barium selenate (100) surface (Pnma), O termination above Ba, from the bulk band edges | DFT-HSE06 | electron affinity 0.9 eV
Sr2GeO4 (P21/c), (011) surface, ending in O over O, O and Ge, from the bulk band edges | DFT-r2SCAN | electron affinity 2.1 eV
hexagonal BaTiO3 (P63/mmc), (10-10) surface, ending in half a plane of Ba2Ti2 over O, from the bulk band edges | DFT-HSE06 | electron affinity 0.9 eV; vs measured: BaTiO3 (P4mm): electron affinity = 3.82 eV
Ca2BaSe3 (10-10) surface (P-3m1), Se (out of CaSe) termination above Ca (out of CaSe) and BaSe, from the bulk band edges | DFT-HSE06 | electron affinity 4.0 eV
GaBe2CuSe4 (001) surface (I-42m), half a plane of Be termination above 2 Se, from the bulk band edges | DFT-r2SCAN | electron affinity 3.1 eV
Hf3SiO8 (111) surface (P-43m), O termination above 3 O and Hf3Si, from the bulk band edges | DFT-r2SCAN | electron affinity 2.4 eV
WSr2O5 (100) surface (C2/c), Sr termination above 2 O, from the bulk band edges | DFT-r2SCAN | electron affinity 0.8 eV
α-cobalt metavanadate (20-1) surface (C2/m), O termination above V, from the bulk band edges | r2SCAN+U | electron affinity 6.3 eV
cadmium sulfide (10-14) surface (R3m), Cd termination above S, from the bulk band edges | r2SCAN+rVV10 | electron affinity 5.0 eV; vs measured: CdS (P63mc): electron affinity = 4.5 eV
AsO2 (Pnma), (100) surface, ending in O (out of 3 O) over As, 2 O (out of 3 O) and As, from the bulk band edges | r2SCAN+rVV10 | electron affinity 4.9 eV
γ-indium(III) selenide (11-20) surface, Se termination above Se and In6Se6, from the bulk band edges | r2SCAN+rVV10 | electron affinity 4.6 eV; vs measured: In2Se3 (α): electron affinity = 3.6 eV (nanostructure, 57 nm thick nanosheet)
Nb2Ba4O9 (01-12) surface (P-3m1), half a plane of O termination above Nb, from the bulk band edges | DFT-HSE06 | electron affinity 1.2 eV
WMg2O5 (001) surface (Cmcm), Mg termination above O, from the bulk band edges | DFT-r2SCAN | electron affinity 4.4 eV
HgCu2SiTe2Se2 (100) surface (C2), half a plane of Cu termination above Te, from the bulk band edges | DFT-HSE06 | electron affinity 4.1 eV
Sr2MnGe2O7 (P-421m), (100) surface, ending in O over Sr, from the bulk band edges | DFT-HSE06 | electron affinity 3.0 eV
VHfF6 (11-1) surface (C2/m), half a plane of F termination above F, HfVF2, F, 2 F and F, from the bulk band edges | DFT-HSE06 | electron affinity 2.0 eV
green phase Y211 (001) surface, Cu termination above 2 O, from the bulk band edges | DFT-HSE06 | electron affinity 1.4 eV
SrNi2As2O8 (01-12) surface (R-3), O termination above Ni, from the bulk band edges | r2SCAN+U | electron affinity 3.5 eV
YBiAs2O8 (101) surface (I-4m2), Y termination above 2 O, from the bulk band edges | DFT-r2SCAN | electron affinity 1.6 eV
SmCs3P2S8 (101) surface (P21/c), Cs (out of CsS) termination above half a plane of S, S, S (out of CsS), CsS, 2 P (out of CsP2S), CsS (out of CsP2S), Sm, 2 S, Cs (out of CsS), 2 S, half a plane of S, S, S (out of CsS) and 2 S, from the bulk band edges | r2SCAN+rVV10 (remark: 4f levels left out) | electron affinity 2.1 eV
titanium dioxide(B), (010) face, TiO2 termination above TiO2, from the bulk band edges | DFT-r2SCAN | electron affinity 4.4 eV; vs measured: TiO2 (rutile, P42/mnm): electron affinity = 4 eV (single crystal, vacuum-reduced n-type, derived using Au work function 4.9 eV, Au Schottky barrier height)
calcium molybdate (100) surface (I41/amd), O termination above CaMoO2, from the bulk band edges | DFT-HSE06 | electron affinity 3.6 eV
Ag2In2Te3S (C2), (110) surface, ending in S over In, from the bulk band edges | r2SCAN+rVV10 | electron affinity 4.9 eV
BaLa2ZnO5 (I4/mcm), (102) surface, ending in La over O, from the bulk band edges | DFT-HSE06 | electron affinity 0.1 eV